NaSn2 (space group P6/mmm)
functional: r²SCAN
α²F-weighted log-average phonon energy from r2SCAN: 7.5 meV
defect-free London length λL with the r2SCAN functional: 48 nm
coherence length ξ of the defect-free superconductor calculated with the r2SCAN functional: 165 nm
Fermi-surface variation of the superconducting energy gap Δ calculated with r2SCAN: 56 %
λ⟨ω²⟩ (r2SCAN): 81 meV²

Y3GaAlSi4 (space group P3m1)
functional: r²SCAN
α²F-weighted log-average phonon energy from r2SCAN: 16.3 meV
defect-free London length λL with the r2SCAN functional: 61 nm
coherence length ξ of the defect-free superconductor calculated with the r2SCAN functional: 93 nm
Fermi-surface variation of the superconducting energy gap Δ calculated with r2SCAN: 31 %
λ⟨ω²⟩ (r2SCAN): 405 meV²

LaAg2Si2 (space group I4/mmm)
functional: r²SCAN
α²F-weighted log-average phonon energy from r2SCAN: 17.8 meV
λ⟨ω²⟩ (r2SCAN): 133 meV²

Zr2Ga (space group I4/mcm)
functional: r²SCAN
α²F-weighted log-average phonon energy from r2SCAN: 15.4 meV
defect-free London length λL with the r2SCAN functional: 60 nm
coherence length ξ of the defect-free superconductor: 168 nm
Fermi-surface variation of the superconducting energy gap Δ calculated with r2SCAN: 42 %
λ⟨ω²⟩ (r2SCAN): 161 meV²

Li2ZrHgCd2 (space group P4/mmm)
functional: r²SCAN
α²F-weighted log-average phonon energy from r2SCAN: 11.0 meV
defect-free London length λL with the r2SCAN functional: 44 nm
coherence length ξ of the defect-free superconductor calculated with the r2SCAN functional: 837 nm
λ⟨ω²⟩ (r2SCAN): 136 meV²
thermodynamic critical field Hc at 0 K: 7 mT

Re2OsSi2 (space group I4/mmm)
functional: r²SCAN
α²F-weighted log-average phonon energy from r2SCAN: 20.6 meV
defect-free London length λL with the r2SCAN functional: 47 nm
coherence length ξ of the defect-free superconductor calculated with the r2SCAN functional: 1491 nm
λ⟨ω²⟩ (r2SCAN): 242 meV²

Li3MgSn4 (space group P4/mmm)
functional: r²SCAN
α²F-weighted log-average phonon energy from r2SCAN: 11.5 meV
defect-free London length λL with the r2SCAN functional: 29 nm
coherence length ξ of the defect-free superconductor calculated with the r2SCAN functional: 1020 nm
Fermi-surface variation of the superconducting energy gap Δ calculated with r2SCAN: 36 %
λ⟨ω²⟩ (r2SCAN): 126 meV²

Ti2InC MAX phase
functional: r²SCAN
α²F-weighted log-average phonon energy from r2SCAN: 30.9 meV
λ⟨ω²⟩ (r2SCAN): 221 meV²

RaBaBi (space group I4/mmm)
functional: r²SCAN
α²F-weighted log-average phonon energy from r2SCAN: 5.6 meV
electron–phonon coupling constant times mean square phonon energy: 12 meV²

Ra3Au2 (space group P4/mbm)
functional: r²SCAN
α²F-weighted log-average phonon energy from r2SCAN: 4.7 meV
electron–phonon coupling constant times mean square phonon energy: 6 meV²

LaCuCd (space group P-62m)
functional: r²SCAN
α²F-weighted log-average phonon energy from r2SCAN: 9.0 meV
defect-free London length λL with the r2SCAN functional: 72 nm
coherence length ξ of the defect-free superconductor calculated with the r2SCAN functional: 99 nm
Fermi-surface variation of the superconducting energy gap Δ calculated with r2SCAN: 22 %
λ⟨ω²⟩ (r2SCAN): 78 meV²
thermodynamic critical field Hc at 0 K: 36 mT

LiCuH3 (space group Pm-3m)
functional: r²SCAN
α²F-weighted log-average phonon energy from r2SCAN: 58.1 meV
defect-free London length λL with the r2SCAN functional: 40 nm
coherence length ξ of the defect-free superconductor calculated with the r2SCAN functional: 43 nm
Fermi-surface variation of the superconducting energy gap Δ calculated with r2SCAN: 20 %
λ⟨ω²⟩ (r2SCAN): 5755 meV²

CaTi3Bi4 (space group Fmmm)
functional: r²SCAN
α²F-weighted log-average phonon energy from r2SCAN: 15.8 meV
λ⟨ω²⟩ (r2SCAN): 103 meV²

ReBe4Si (space group F-43m)
functional: r²SCAN
α²F-weighted log-average phonon energy from r2SCAN: 28.9 meV
defect-free London length λL with the r2SCAN functional: 52 nm
coherence length ξ of the defect-free superconductor calculated with the r2SCAN functional: 48 nm
Fermi-surface variation of the superconducting energy gap Δ calculated with r2SCAN: 53 %
λ⟨ω²⟩ (r2SCAN): 1339 meV²